Sn replacing Ga adjacent to a Zn vacancy in InGaZnO$_{4}$ (space group P2/m) (no cation disorder, net spin moment per supercell 1 μB in charge state 0 and 0 μB in charge state -1) was studied in r2SCAN meta-GGA (remark: one charge is never the lowest (negative U); such energies were too low in their lab check), where its photon energy of vertical emission on electron capture at charge 0, if radiative equals 1.15 eV and its E$_{opt}$ (vertical), hole photoionization to the valence band from charge 0 equals 0.64 eV.
An O antisite on the N site in sinoite (Si$_{2}$N$_{2}$O) (spin magnetic moments of 1 and 0 μB in charge states 0 and -1, respectively, metastable in charge state -1) was studied in HSE06 hybrid DFT (remark: one charge is never the lowest (negative U); such energies were too low in their lab check), where its photon energy of vertical emission on electron capture at charge 0, if radiative equals 0.64 eV, its E$_{abs}$ for electron photoemission to the conduction band from q = -1 (vertical) equals 3.61 eV, its E$_{em}$ for hole capture at q = -1 (vertical, if radiative) equals 2.99 eV and its E$_{opt}$ (vertical), hole photoionization to the valence band from charge 0 equals 5.96 eV.
F replacing O adjacent to a Ga vacancy in β-Ga$_{2}$O$_{3}$ (with the Ga site 4-coordinated by O (⟨d⟩ = 1.84 Å) and the O site 3-coordinated by Ga (⟨d⟩ = 1.91 Å), net spin moment 3 μ_B at q = +1, 2 μ_B at q = 0, q = 0 metastable) was studied in HSE06 hybrid DFT (remark: the spin is unsure; such energies were too low in their lab check), where its photon energy of vertical emission on electron capture at charge +1, if radiative equals 1.78 eV.
Within HSE06 hybrid DFT, C replacing O in ordered Hf$_{0.5}$Zr$_{0.5}$O$_{2}$ (space group Pc) (2Hf+2Zr-coordinated O site (mean 2.19 Å), net spin polarization 1 μB in the +5 charge state and 0 μB in the +4 charge state) (remark: it has rearranged away from the named sites; one charge is never the lowest (negative U); an unsure charge correction; a lower structure may be missing; the host also self-traps holes; such energies were too low in their lab check) is found to have an E$_{em}$ for hole capture at q = +4 (vertical, if radiative) of 0.25 eV and an E$_{opt}$ (vertical), hole photoionization to the valence band from charge +5 of 3.37 eV.
Sb replacing In in zinc-blende InP (space group F$\bar{4}$3m) (spin magnetic moments of 0 and 1 μB in charge states +2 and +1, respectively) was studied in HSE06 hybrid DFT (remark: such energies were too low in their lab check), where its photon energy of vertical emission on electron capture at charge +2, if radiative equals 0.22 eV, its E$_{abs}$ for electron photoemission to the conduction band from q = +1 (vertical) equals 0.76 eV, its E$_{em}$ for hole capture at q = +1 (vertical, if radiative) equals 0.59 eV and its E$_{opt}$ (vertical), hole photoionization to the valence band from charge +2 equals 1.13 eV.
Vanadium (V, which isn't a vacancy) on Ti's site in anatase TiO2 (space group I41/amd) (net spin 1 μB at charge 0 and 2 μB at charge -1) was studied in HISS (remark: the host also self-traps holes; such values missed their lab check), where its E$_{em}$ for hole capture at q = -1 (vertical, if radiative) equals 2.07 eV and its E$_{opt}$ (vertical), hole photoionization to the valence band from charge 0 equals 4.35 eV.
Within HSE06 hybrid DFT, Ti replacing Si adjacent to a Si vacancy in 4H-SiC (first defect on the hexagonal (h) and second on the cubic (k) Si site, net magnetic moment 2 μB when the charge is -2 and 1 μB when it is -3) (remark: such energies were too low in their lab check) is found to have a photon energy of vertical emission on electron capture at charge -2, if radiative of 0.17 eV, an E$_{abs}$ for electron photoemission to the conduction band from q = -3 (vertical) of 0.92 eV, an E$_{em}$ for hole capture at q = -3 (vertical, if radiative) of 2.22 eV and an E$_{opt}$ (vertical), hole photoionization to the valence band from charge -2 of 2.97 eV.
Pt replacing Ga in zinc-blende GaP (spin magnetic moments of 0 and 1 μB in charge states -1 and -2, respectively) was studied in DD-r2SCAN (remark: the spin is unsure; a lower electronic state was found; such values missed their lab check), where its photon energy of vertical emission on electron capture at charge -1, if radiative equals 0.66 eV, its E$_{abs}$ for electron photoemission to the conduction band from q = -2 (vertical) equals 1.16 eV, its E$_{em}$ for hole capture at q = -2 (vertical, if radiative) equals 1.20 eV and its E$_{opt}$ (vertical), hole photoionization to the valence band from charge -1 equals 1.70 eV.
Within r2SCAN meta-GGA, substitutional Ga adjacent to a Mn interstitial in c-Si (spin magnetic moments of 5 and 4 μB in charge states +1 and 0, respectively) (remark: such energies were too low in their lab check) is found to have a photon energy of vertical emission on electron capture at charge +1, if radiative of 0.25 eV, an E$_{abs}$ for electron photoemission to the conduction band from q = 0 (vertical) of 0.37 eV, an E$_{em}$ for hole capture at q = 0 (vertical, if radiative) of 0.40 eV and an E$_{opt}$ (vertical), hole photoionization to the valence band from charge +1 of 0.53 eV.
A H interstitial adjacent to an O interstitial in bixbyite In$_{2}$O$_{3}$ (spin magnetic moments of 1 and 0 μB in charge states 0 and -1, respectively) was studied in HISS (remark: one charge is never the lowest (negative U); the host also self-traps holes; such values missed their lab check), where its E$_{em}$ for hole capture at q = -1 (vertical, if radiative) equals 0.68 eV.
Al replacing Si adjacent to C replacing Si in β-Si$_{3}$N$_{4}$ (spin magnetic moments of 2 and 1 μB in charge states +1 and 0, respectively) was studied in HISS (remark: the same atoms are lower as another defect; a lower electronic state was found; such values missed their lab check), where its photon energy of vertical emission on electron capture at charge +1, if radiative equals 5.13 eV and its E$_{opt}$ (vertical), hole photoionization to the valence band from charge +1 equals 1.50 eV.
Within DD-r2SCAN, a Si vacancy adjacent to a H interstitial in alpha-quartz SiO$_{2}$ (space group P3$_{2}$21) (spin magnetic moments of 2 and 1 μB in charge states +1 and 0, respectively) (remark: such values missed their lab check) is found to have a photon energy of vertical emission on electron capture at charge +1, if radiative of 2.02 eV, an E$_{abs}$ for electron photoemission to the conduction band from q = 0 (vertical) of 9.44 eV, an E$_{em}$ for hole capture at q = 0 (vertical, if radiative) of 1.14 eV and an E$_{opt}$ (vertical), hole photoionization to the valence band from charge +1 of 8.56 eV.
Within HISS, a Hf vacancy adjacent to a H interstitial in monoclinic HfO$_{2}$ (space group P2$_{1}$/c) (spin magnetic moments of 1 and 0 μB in charge states -2 and -3, respectively) (remark: one charge is never the lowest (negative U); the host also self-traps holes; such values missed their lab check) is found to have an E$_{em}$ for hole capture at q = -3 (vertical, if radiative) of 0.62 eV and an E$_{opt}$ (vertical), hole photoionization to the valence band from charge -2 of 3.95 eV.
Within r2SCAN meta-GGA, a Fe interstitial in corundum (Al$_{2}$O$_{3}$) (spin magnetic moments of 2 and 3 μB in charge states +2 and +1, respectively, metastable in charge state +2) (remark: a lower electronic state was found; such energies were too low in their lab check) is found to have a photon energy of vertical emission on electron capture at charge +2, if radiative of 2.43 eV, an E$_{abs}$ for electron photoemission to the conduction band from q = +1 (vertical) of 5.24 eV, an E$_{em}$ for hole capture at q = +1 (vertical, if radiative) of 1.91 eV and an E$_{opt}$ (vertical), hole photoionization to the valence band from charge +2 of 4.73 eV.
Within r2SCAN meta-GGA, a vacancy of W in 2H-WS2 (space group P63/mmc) (net spin 0 μB at charge 0 and 1 μB at charge -1) (remark: such energies were too low in their lab check) is found to have a photon energy of vertical emission on electron capture at charge 0, if radiative of 0.92 eV, an E$_{abs}$ for electron photoemission to the conduction band from q = -1 (vertical) of 1.04 eV and an E$_{opt}$ (vertical), hole photoionization to the valence band from charge 0 of 0.17 eV.
Within DD-r2SCAN, Tc replacing Zr in baddeleyite (ZrO$_{2}$) (spin magnetic moments of 3 and 2 μB in charge states 0 and -1, respectively) (remark: such values missed their lab check) is found to have a photon energy of vertical emission on electron capture at charge 0, if radiative of 0.81 eV and an E$_{abs}$ for electron photoemission to the conduction band from q = -1 (vertical) of 2.52 eV.
Ca replacing Al adjacent to an Al vacancy in wurtzite AlN (spin magnetic moments of 1 and 0 μB in charge states +1 and 0, respectively) was studied in DD-r2SCAN (remark: the same atoms are lower as another defect; such values missed their lab check), where its photon energy of vertical emission on electron capture at charge +1, if radiative equals 3.82 eV, its E$_{abs}$ for electron photoemission to the conduction band from q = 0 (vertical) equals 5.49 eV, its E$_{em}$ for hole capture at q = 0 (vertical, if radiative) equals 1.15 eV and its E$_{opt}$ (vertical), hole photoionization to the valence band from charge +1 equals 2.83 eV.
Within HSE06 hybrid DFT, Al on Y's site in cubic Y2O3 (space group Ia-3) (on the Y site with 6 O neighbours at a mean 2.28 Å, net spin 2 μB at charge +2 and 1 μB at charge +1) (remark: such energies were too low in their lab check) is found to have a photon energy of vertical emission on electron capture at charge +2, if radiative of 3.86 eV.
Mo replacing Ge in argutite (GeO$_{2}$) (spin magnetic moments of 0 and 1 μB in charge states +2 and +1, respectively) was studied in HISS (remark: such values missed their lab check), where its photon energy of vertical emission on electron capture at charge +2, if radiative equals 2.79 eV, its E$_{abs}$ for electron photoemission to the conduction band from q = +1 (vertical) equals 4.98 eV, its E$_{em}$ for hole capture at q = +1 (vertical, if radiative) equals 0.06 eV and its E$_{opt}$ (vertical), hole photoionization to the valence band from charge +2 equals 2.25 eV.
Within HISS, Os replacing Sn in cassiterite (SnO$_{2}$) (spin magnetic moments of 3 and 2 μB in charge states +1 and 0, respectively) (remark: such values missed their lab check) is found to have a photon energy of vertical emission on electron capture at charge +1, if radiative of 0.64 eV, an E$_{abs}$ for electron photoemission to the conduction band from q = 0 (vertical) of 2.19 eV, an E$_{em}$ for hole capture at q = 0 (vertical, if radiative) of 1.86 eV and an E$_{opt}$ (vertical), hole photoionization to the valence band from charge +1 of 3.41 eV.
Within HSE06 hybrid DFT, a Sc vacancy in cubic Sc$_{2}$O$_{3}$ (Sc site with 6 O ligands, mean bond length 2.12 Å, net spin moment 1 μB when the charge is +2 and 0 μB when it is +1) (remark: the same atoms are lower as another defect; the spin is unsure; may be a broken-symmetry spin state; such energies were too low in their lab check) is found to have a photon energy of vertical emission on electron capture at charge +2, if radiative of 3.72 eV and an E$_{opt}$ (vertical), hole photoionization to the valence band from charge +2 of 1.99 eV.
Within HSE06 hybrid DFT, Ca replacing Ga adjacent to P replacing N in α-GaN (spin magnetic moments of 0 and 1 μB in charge states +3 and +2, respectively, metastable in charge state +3) (remark: it has rearranged away from the named sites; one charge is never the lowest (negative U); the same atoms are lower as another defect; such energies were too low in their lab check) is found to have a photon energy of vertical emission on electron capture at charge +3, if radiative of 2.48 eV and an E$_{opt}$ (vertical), hole photoionization to the valence band from charge +3 of 0.73 eV.
Substitutional Cl in cubic diamond (C) (spin magnetic moments of 2 and 3 μB in charge states +1 and 0, respectively) was studied in DD-r2SCAN (remark: the spin is unsure; such values missed their lab check), where its photon energy of vertical emission on electron capture at charge +1, if radiative equals 1.99 eV, its E$_{abs}$ for electron photoemission to the conduction band from q = 0 (vertical) equals 3.60 eV, its E$_{em}$ for hole capture at q = 0 (vertical, if radiative) equals 1.99 eV and its E$_{opt}$ (vertical), hole photoionization to the valence band from charge +1 equals 3.59 eV.
Re replacing Ti in antiferrodistortive SrTiO$_{3}$ (spin magnetic moments of 1 and 2 μB in charge states +2 and +1, respectively) was studied in HSE06 hybrid DFT (remark: depends on the cell's size; may include a distortion of the host itself; such energies were too low in their lab check), where its photon energy of vertical emission on electron capture at charge +2, if radiative equals 0.11 eV, its E$_{abs}$ for electron photoemission to the conduction band from q = +1 (vertical) equals 1.96 eV, its E$_{em}$ for hole capture at q = +1 (vertical, if radiative) equals 1.39 eV and its E$_{opt}$ (vertical), hole photoionization to the valence band from charge +2 equals 3.24 eV.